| Compound | Case | Theory | Remark | Zero-point correction to the reaction energy (from the separated reactants to the separated products) [eV] |
|---|---|---|---|---|
| clean RuO2(110) slab | etch step *Ru + *OH + HCl(g) → *Ru-Cl + H2O(g) (HCl turning OH into H2O; once the site has reacted with 1 HCl), 1.18 nm² supercell | r2SCAN+rVV10 | r2SCAN+rVV10's magnetism here may be an artefact | 0.03 |